{"formula": "[LaF(H₂O)₈]²⁺ complex in water", "case": "capped square antiprismatic, singlet", "xc": "ωB97M-V/SMD//B3LYP-D4 with no outer waters", "q_IAO(La) [e]": 1.72, "q_IAO(F ligand) [e]": -0.69, "mean IAO fragment charge per aquo ligand [e]": 0.12, "highest IAO charge on any H atom [e]": 0.426}